Computed values

With r²SCAN+rVV10 with HSE06 band edges, we obtain for hexagonal K3Sb(0001) on top of cubic Tl2PtCl6(111) a VBO (K3Sb − Tl2PtCl6) of 2.01 eV and a CBO (K3Sb − Tl2PtCl6) of 0.320 eV.
Calculations on Fm-3m NaI(110) on Fm-3m HfO2(110), fit 2 with r²SCAN+rVV10 with HSE06 band edges yield a VBO (NaI − HfO2) of 1.29 eV and a CBO (NaI − HfO2) of 0.325 eV.
Calculations on tetragonal Ag2BaGeS4(001) on top of cubic CaSe(100) with r²SCAN+rVV10 with HSE06 band edges yield a VBO (Ag2BaGeS4 − CaSe) of 0.208 eV and a CBO (Ag2BaGeS4 − CaSe) of -1.01 eV.
With r²SCAN+rVV10 with HSE06 band edges, we obtain for orthorhombic Sr3P4(010) on top of orthorhombic GeSe(100) a VBO (Sr3P4 − GeSe) of -0.253 eV and a CBO (Sr3P4 − GeSe) of -0.0842 eV.
With r²SCAN+rVV10 with HSE06 band edges, we obtain for rhombohedral SrCN2(01-12) on top of tetragonal Pb2ZrTiO6(100) [perovskite (110)], lattice match 2 a VBO (SrCN2 − Pb2ZrTiO6) of 0.109 eV.
Calculations on R-3c MgCO3(10-14) on R-3c Cr2O3(10-11) with r²SCAN+rVV10 with HSE06 band edges yield a VBO (MgCO3 − Cr2O3) of -1.92 eV and a CBO (MgCO3 − Cr2O3) of 0.691 eV.
With r²SCAN+rVV10 with HSE06 band edges, we obtain for tetragonal Cs2HgO2(001) on top of cubic Ge(100) a VBO (Cs2HgO2 − Ge) of -0.721 eV and a CBO (Cs2HgO2 − Ge) of 2.02 eV.
Calculations on Pmc21 AlGaN2(010) [wurtzite (10-10)] on I41/amd YPO4(110) with r²SCAN+rVV10 with HSE06 band edges yield a VBO (AlGaN2 − YPO4) of 2.24 eV and a CBO (AlGaN2 − YPO4) of -1.24 eV.
With r²SCAN+rVV10 with HSE06 band edges, we obtain for rhombohedral BaTiO3(11-20) on top of rhombohedral NaInS2(10-14) a VBO (BaTiO3 − NaInS2) of -1.68 eV and a CBO (BaTiO3 − NaInS2) of -0.820 eV.
With r²SCAN+rVV10 with HSE06 band edges, we obtain for tetragonal MnF2(100) on top of cubic SnTe(100) a VBO (MnF2 − SnTe) of -2.84 eV and a CBO (MnF2 − SnTe) of 1.72 eV.
With r²SCAN+rVV10 with HSE06 band edges, we obtain for tetragonal LaSF(001) on top of orthorhombic LaYO3(100) a VBO (LaSF − LaYO3) of 0.632 eV and a CBO (LaSF − LaYO3) of -3.37 eV.
With r²SCAN+rVV10 with HSE06 band edges, we obtain for tetragonal ZnIn2Te4(100) on top of cubic ZnGa2O4(100) a VBO (ZnIn2Te4 − ZnGa2O4) of 3.92 eV and a CBO (ZnIn2Te4 − ZnGa2O4) of 0.946 eV.
Calculations on cubic TaRuSb(110) on top of cubic InP(110) with r²SCAN+rVV10 with HSE06 band edges yield a VBO (TaRuSb − InP) of 1.12 eV and a CBO (TaRuSb − InP) of 0.983 eV.
Calculations on rhombohedral LiRhO2(0001) on top of rhombohedral Al2O3(01-12) with r²SCAN+rVV10 with HSE06 band edges yield a VBO (LiRhO2 − Al2O3) of 1.98 eV and a CBO (LiRhO2 − Al2O3) of -2.83 eV.
Calculations on monoclinic La2SiO5(100) on top of cubic CaO(100) with r²SCAN+rVV10 with HSE06 band edges yield a VBO (La2SiO5 − CaO) of -0.759 eV and a CBO (La2SiO5 − CaO) of 0.171 eV.
With r²SCAN+rVV10 with HSE06 band edges, we obtain for cubic TmNiSb(110) on top of cubic GaAs(110) (remark: 4f levels left out) a VBO (TmNiSb − GaAs) of 0.289 eV and a CBO (TmNiSb − GaAs) of -0.634 eV.